Crystal & System & Theory & Mean distance to the nearest neighbour [Å] & Height between the outermost atoms [Å] & Distance from a replaced site to the nearest atom of the rest of the film [Å] \\
\hline
Sc-Zn-Ga compound Sc2ZnGa & film with its surfaces parallel to the (110) planes, about 9 Å thick, with In for the outermost Ga & DFT (PBEsol) & 2.846 & 7.235 & 2.904 \\